Simulation summary

Calculations on TiIrSn (space group F-43m) (spin-paired calculation) with r²SCAN yield a V/N of 20 Å^3/atom.